Calculated properties

Within CCSD(T)//ωB97X-D3(BJ), the gas-phase dissociative electron attachment e⁻ + TeMe(NEt2) → TeMe⁻ + NEt2 (remark: not checked against measurements) is found to have a 0 K thermochemical threshold energy of 0.06 eV.
A Si dangling bond (backed by three Si, a centre of the Pb family) near the interface of SiO2 on (001)-oriented Si (0.9 Å into the Si from interface 1, total charge 0, reaction: Si-F + H2O → Si-OH + HF) was studied in HISS + transition-state theory with a kT/h prefactor (remark: one path at one site in one model; the reactants have a lower arrangement; not checked against measurements), where its log10 k_f (k_f in s⁻¹, ZPE-corrected) at 125 °C equals 1.8 and its log10 k_f (k_f in s⁻¹, ZPE-corrected) at 400 °C equals 6.6.
Within r2SCAN with HSE06 band edges, Pt at an interstitial site (Pt_i) in cuprite cuprous oxide (in the growth that favours it most, with chemical potentials relative to the elements of -0.71 eV for Pt) (remark: a lower state may be missing; the defect may not keep this charge in a larger cell; not checked against measurements) is found to have a ΔE_f(q = +1) with the Fermi energy at the VBM of 3.18 eV.
Within r2SCAN+rVV10, a short-circuited Cr(001)/BaTiO3(001)/Cr(001) capacitor with a tetragonal P4mm film (16 cation planes thick, ending in TiO2 below and BaO above, bcc Cr strained to fit the film, abrupt single-domain model, polarized away from the top interface) (remark: not checked against measurements; carriers spilled into the film in r2SCAN+rVV10, so barriers and fields reflect a pinned band edge, not the interface) is found to have a P_⊥(mid-film)/P_⊥(bulk) of 107 %.
Within r2SCAN+rVV10, 2H-MoS2:Re (P63/mmc, [Re] = 3.7×10²⁰ cm⁻³, 2% of Mo sites) (bulk layered crystal, periodic array of neutral dopants, at the undoped r2SCAN+rVV10 lattice, site symmetry -6m2) (remark: not checked against measurements) is found to have an average Re nearest-neighbor distance of 2.386 Å, a Re off-centering distance of 0.00 Å and a mean radius R_1 of the replaced atom's first coordination shell in the dopant-free host of 2.405 Å.
the SiH(GeH3)2-H cluster modelling SiGe, with its Si-H bond oxidized by CH3C(O)OOH + HF in aqueous solution (3 further explicit waters, etchant at 1 mol/L, its parts already together, one-step oxidation) was studied in ωB97M-V/C-PCM//B3LYP-D4 (remark: this method missed its lab check; the change with temperature is unreliable), where its log10 of the reaction rate per bond in 1/s from the Eyring equation at 80 °C with the preassociated etchant complex at 1 M equals -10.1.
Re on a lattice site (Re_C) in carbon (space group Fd-3m) (charge +1, 2 unpaired electrons, no free-carrier scattering, 1e20 defects/cm³) was studied in PBEsol (partly with r2SCAN force constants) + T-matrix and Boltzmann transport (remark: the same calculation in r2SCAN missed its lab check on dopants that give free carriers; leaves out scattering by the defect's spin or reorientation; from a small supercell, whose images affect the defect strongly), where its mean inverse phonon lifetime at 4 THz from the defect mass difference alone equals 31 ns⁻¹, its mean inverse phonon lifetime at 6 THz from the defect mass difference alone equals 1500 ns⁻¹, its mean inverse phonon lifetime at 8 THz from the defect mass difference alone equals 210 ns⁻¹, its mean inverse phonon lifetime at 12 THz from the defect mass difference alone equals 71 ns⁻¹, its mean inverse phonon lifetime at 16 THz from the defect mass difference alone equals 54 ns⁻¹ and its mean inverse phonon lifetime at 24 THz from the defect mass difference alone equals 80 ns⁻¹.
Within HISS, the B-vacancy pair (B_Ga–V_As) in gallium arsenide (net spin 1 μB at charge 0 and 0 μB at charge -1, in a metastable form at charge 0) (remark: the same atoms are lower as another defect; a lower electronic state was found; the pair isn't bound at some charges; one vibration describes it poorly; the carrier moves to other atoms on the way, and a lower barrier may exist; such barriers missed their lab check, and real ones can be far lower) is found to have a classical h⁺ capture barrier (CCD curve crossing, q_initial = -1) of 1.44 eV and an E_b (Marcus), hole capture, q = -1 of 0.16 eV.
an isolated Bi atom on Cl–Si(111) with one Cl bonded to every outermost Si atom was studied in transition-state theory on PBEsol (remark: the same calculation in r2SCAN+rVV10 missed its lab check on barriers; a barrier under about 0.01 eV isn't resolved; the adatom is metastable, as it's lower once it enters or rearranges the surface; the prefactor is assumed, and may be tenfold off; only a scale, as the barrier is under 3 kT), where its site-to-site jump frequency per path along the easiest direction at 25 °C equals 4.6e+12 s⁻¹, its site-to-site jump frequency per path along the easiest direction at 100 °C equals 6.1e+12 s⁻¹, its site-to-site jump frequency per path along the easiest direction at 250 °C equals 9.1e+12 s⁻¹ and its site-to-site jump frequency per path along the easiest direction at 400 °C equals 1.2e+13 s⁻¹.
An In atom (bonded to 7 O; to 6 O without the defect; 2.60 Å from the defect) at interstitial H (charge -1; as a hydroxyl; nearest metals In at 2.6 Å, In at 2.6 Å, In at 2.6 Å, Ga at 2.8 Å and In at 2.9 Å) in amorphous ternary oxide containing indium and gallium in a mole ratio of 2 to 1 was studied in r²SCAN (remark: such values missed their lab check, which had only other elements; a learned potential made the glass; it may ionize in a larger cell; metals trap two of the electrons, and in HSE06 such forms are almost never as stable as charge +1), where its C_Q(¹¹⁵In) equals -149 MHz and its quadrupole asymmetry parameter η equals 0.45.
Within spin-polarized r2SCAN+rVV10 on geometries relaxed without spin, a parallel-plate capacitor of wurtzite-type Al0.67Sc0.33N(0001) with both Pt(111) plates grounded (8 cation planes thick, ordered alloy with zigzag chains of the rarer cation, fcc Pt strained to fit the film, single domain, with 1/3 F added for each outermost cation at its top interface) (remark: not checked against measurements; an interface reacted) is found to have a ΔE (P_up state minus P_down state) of -0.16 J m-2.
Within r2SCAN+rVV10, a surface O atom (bonded to H and Si, and to Ta of the adsorbate; donating an H bond to O; level with the adsorbate-free surface's top heavy atom) beside intact adsorbed Ta(OMe)5 on α-cristobalite SiO2(101) with 4.9 single silanols per nm² (coverage 0.61 per nm²) is found to have an O-H bond distance of 0.97 Å, an O-Si bond distance of 1.65 Å, an O(surface)-Ta(adsorbate) bond distance of 2.34 Å and a hydrogen-bond distance from the donated H to the O acceptor of 2.24 Å.
a freestanding Hf0.5Zr0.5O2 membrane with (001) faces and 6 cation layers, derived from the antipolar orthorhombic Pbca polymorph (indexed on a 10.0 × 5.2 × 5.1 Å cell, Hf and Zr in alternate planes, bare, doped with 2 Y for Hf and 1 O vacancy per 53 Å² cell, dopants in the outermost cation layer) was studied in PBEsol on r2SCAN+rVV10 geometries (remark: the same calculation in r2SCAN+rVV10 missed its lab check; includes a lasting rearrangement of the host; includes a rearrangement of a face with the dopants in the middle), where its Y seg. energy vs. mid-slab position (favourable when negative) equals -0.600 eV per Y.
A Hf atom (bonded to 5 O at 1.98 to 2.48 Å; 1.9 Å from the defect's centre; 0.8 Å into the amorphous SiO2 from the SiO2/Hf0.5Zr0.5O2 interface nearest the channel's lower face) at an O vacancy (charge 0; 0.1 Å into the amorphous SiO2 from the SiO2/Hf0.5Zr0.5O2 interface nearest the channel's lower face) in a stack of Hf0.5Zr0.5O2 on SiO2/Si(001) was studied in PBEsol ΔSCF on HSE06 geometries (remark: atoms' shifts narrowly missed their lab check; one small model of the interface; without the defect, a final state kept from drawing electrons into an empty level; a final state kept from drawing electrons into an empty level; the frozen core made Hf's shifts 21% too large in test molecules), where its Hf 4f core-level shift relative to the same atom in the defect-free structure equals -0.92 eV, its initial-state Hf 4f binding energy shift relative to the same atom in the defect-free structure equals -0.48 eV and its core-hole screening contribution to the Hf 4f shift with respect to the same atom in the absence of the defect equals -0.44 eV.
Within PBEsol on HSE06 geometries, Ni at the Al position (Ni_Al) in aluminum nitride (charge -1, spin 1, about Cs symmetry, nucleus: N with 3 Al at 1.85 Å and 1 Ni at 2.03 Å, 2.03 Å from the atom with the most spin) is found to have a ¹⁴N Fermi contact hyperfine constant of 7.91 MHz, a ¹⁴N anisotropic hyperfine constant b (A∥ = a + 2b) of 2.92 MHz, an e²Qq/h (¹⁴N) of 1.16 MHz and a local spin population from Voronoi analysis of 0.123 electrons.
Within PBEsol on HSE06 geometries, Al on Zr's site next to N on O's site in monoclinic ZrO2 (space group P21/c) (charge +1, spin 1/2, on the O site with 3 Zr at a mean 2.09 Å, about C1 symmetry, nucleus: Al with 4 O at 1.79 to 2.08 Å and 1 N at 1.93 Å, part of the defect, 1.93 Å from the atom with the most spin) (remark: this charge is never the stable one) is found to have a ²⁷Al nuclear quadrupole coupling constant (NQCC) of -6.96 MHz and a local spin population from Voronoi analysis of -0.001 electrons.
The reaction Al* + 3 F* + 2 SiI4(g) → Al vacancy + AlFI2(g) + 2 SiFI3(g) at a top Al atom (originally bonded to 5 F) on alpha-AlF3(11-20) (1.39 nm² cell) was studied in RPBE//r2SCAN+rVV10 (remark: r2SCAN+rVV10 missed its lab check on which materials etch), where its ΔE_rxn per atom removed (overall reaction) equals 1.82 eV.
atomic I adsorbed on Ni-terminated δ-Ni2Si(100) (axes b < a < c) precovered with 5.7 I per nm² (1.05 nm² cell) was studied in RPBE//rev-vdW-DF2 (remark: the same calculation in rev-vdW-DF2 missed its lab check on clean surfaces), where its energy of adsorption (negative = exothermic) equals -1.14 eV and its change in adsorption energy relative to the clean surface (positive = weaker binding) equals 1.39 eV.
Vanadium at the Nb position in trigonal lithium niobate was studied in DD-RSH-CAM (remark: this charge state isn't settled), where its V–O nearest-neighbour bond length for charge -4 equals 1.96 Å and its off-centre displacement of the V atom at charge -4 equals 0.08 Å.
Within r2SCAN molecular dynamics, one impact of a neutral 35 eV Ar atom on bare a-InGaZnO4 (incident along the normal, aimed at a point 0.1 Å from the middle of the widest gap between the top atoms, on a line that passes 1.13 Å from O 1.8 Å below the top and 1.83 Å from Zn 2.4 Å below the top, slab at 0 K, depths below the host's highest atom, negative above it) (remark: one trajectory, not a mean; a learned potential made the glass) is found to have a distance between the projectile and the closest atom at time 1 fs of 3.31 Å, a distance between the projectile and the closest atom at time 6 fs of 2.71 Å, a distance between the projectile and the closest atom at time 11 fs of 2.15 Å, a distance between the projectile and the closest atom at time 16.3 fs of 1.74 Å, a distance between the projectile and the closest atom at time 22.1 fs of 1.77 Å and a distance between the projectile and the closest atom at time 28.5 fs of 1.76 Å.
Within PBE0-D3(BJ)//ωB97X-D3(BJ), the gas-phase formation of ScBr2Cl and SiBr(CH3)3 from ScBr3 and SiCl(CH3)3 via ligand exchange (remark: not checked against measurements; the saddle lies below the separated products) is found to have a ΔH‡(298 K) relative to separated reactants on the singlet surface of -6.3 kJ/mol.
A Ga atom (bonded to 4 O at 1.84 to 1.88 Å) in amorphous ternary oxide containing gallium and zinc in a mole ratio of 1 to 1 (defect-free, quenched sample 4) was studied in r2SCAN with semicore states (remark: such values missed their lab check; a learned potential made the glass), where its ⁷¹Ga quadrupolar coupling constant C_Q equals 16.6 MHz.
Within r²SCAN, an extra Br atom in amorphous Ti37Al27C36 (mean over cells, most stable site half filled in equilibrium with ideal Br2 gas) (remark: not checked against measurements; a most stable site has a host atom moved to another place, and a lower one may have been missed; a site's energy may be too low, if the glass itself settled; the glass itself settled at a site, which makes this unsure; a learned potential made the glass) is found to have a decadic logarithm of the 25 °C gas pressure in bars of 5.9, a decadic logarithm of the 100 °C gas pressure in bars of 6.6 and a decadic logarithm of the 400 °C gas pressure in bars of 7.6.
the rupture of the Si–N linkage of Si(OH)3–NH2 (a molecular model of silicon nitride) on reaction with the F⁻ ion in water (6 further explicit waters, etchant at 1 mol/L, associative path) was studied in PBE0-D3(BJ)/SMD//B3LYP-D4 (remark: this method missed its lab check; ωB97M-V's Si-N barriers are far below those from measured etch rates), where its Gibbs energy of activation at 25 °C taken as the largest increase from the reactants or any preceding minimum equals 37.9 kJ/mol and its log10 of the Eyring rate constant per bond (s⁻¹) at 25 °C and 1 M etchant equals 6.2.